bare Pt(111) slab, surface Pt atom (bonded to 9 Pt, and to O of the adsorbate; level with the adsorbate-free surface's top heavy atom) beside intact adsorbed iPrOH, coverage 0.94 per nm² | r2SCAN+rVV10 | minimum Pt–Pt bond length 2.78 angstrom | maximum Pt–Pt bond length 2.83 angstrom | length of the Pt-O bond to the adsorbed species 2.26 angstrom
added boron atom in amorphous Ti$_{37}$Al$_{27}$C$_{36}$, in one cell, at the highest saddle of the easiest endless path, with nearby atoms Al 2.01, Al 2.03, Al 2.20, Al 2.29, Ti 2.29 Å away, without zero-point energy | PBEsol on rescaled r2SCAN geometries (remark: not checked against measurements; for H in metallic glasses such barriers are mostly above the measured ones; a learned potential made the glass) | permeation activation energy per atom, from α-rhombohedral B 1.73 eV
gaseous GeH3I, name: iodogermane | binary-encounter-Bethe (BEB) theory on G0W0 levels//ωB97X-D3(BJ) (remark: not checked against measurements) | total electron-impact ionization cross section at 70 eV 10.3 Å² | total electron-impact ionization cross section at 100 eV 9.34 Å² | total electron-impact ionization cross section at 200 eV 6.72 Å² | total electron-impact ionization cross section at 500 eV 3.65 Å² | total electron-impact ionization cross section at 1000 eV 2.15 Å²
MoO$_2$Br$_2$/Si-terminated Mo$_3$Si(110) with an O precoverage of 11.8 nm⁻², 1.35 nm² cell | optB88-vdW//rev-vdW-DF2 (remark: the same calculation in rev-vdW-DF2 missed its lab check on clean surfaces; the surface itself rearranges; the layer rearranges into a higher form than its reference, and a lower one may exist; it may split as it lands; the layer has a lower arrangement that the search missed) | adsorption energy relative to that on the clean surface (positive = destabilized) 1.05 eV
hydroxylated hexagonal La2O3(0001), with 10.0 OH per nm², loss peak (mostly the O-H stretch of weakly hydrogen-bonded OH bonded to three La) in the infrared difference spectrum (after less before, reacting groups only, field normal to the surface, 20 cm-1 line width) of the step O-H* + MoO2Cl2 → O-MoO2Cl* + HCl, 1.2 nm² cell | r2SCAN+rVV10 (remark: such values missed their lab check in r2SCAN+rVV10; one of several forms of this termination; the product may have lower forms) | ν̃_harm 3718 cm^-1
NH$_2$/OH/NH-terminated a-Si$_2$N$_2$O (1.7, 3.4 and 3.4 groups/nm², respectively), etch step (*N)(*O)2Si(NH2) + HF(g) → (*N)(*O)SiF(NH2) + *OH (HF breaking the Si-O back bond, with a neighbouring group of the surface as the proton's relay), at the Si that starts bonded to O at 1.63, O at 1.64, N at 1.71 and N at 1.72 Å, whose 1.63 Å bond breaks, 1.18 nm² cell | RPBE//r2SCAN+rVV10 (remark: r2SCAN+rVV10 missed its lab check on barriers; its edge-sharing tetrahedra may be unusually reactive; one patch of a glass that a learned potential made; one site of one small amorphous model; the surface is metastable, as it has a lower form) | barrier height ΔE‡ above the adsorbed pre-reaction complex 1.84 eV | transition-state energy minus the sum of the isolated reactant energies 1.24 eV | E$_a$ (reverse) 1.09 eV
IGZO (P2/m), Hf-O pair (Hf$_{\mathrm{In}}$–O$_{\mathrm{i}}$), with its cations ordered, on the In site with 6 O neighbours at a mean 2.19 Å, net spin 1 μB at charge +2 and 0 μB at charge +1 | HISS | generalized coordinate change ΔQ, charge states +2/+1 3.66 amu^½ Å | maximum ionic displacement between the +2 and +1 charge states 0.19 angstrom
added bromine atom in amorphous W$_2$N, mean over cells, without zero-point energy | r2SCAN (remark: not checked against measurements; the glass itself settled at a site, which makes this unsure; a most stable site has a host atom moved to another place, and a lower one may have been missed; a site's energy may be too low, if the glass itself settled; a learned potential made the glass) | ΔE$_{sol}$ per atom from Br$_2$(g) at the lowest-energy site 0.93 eV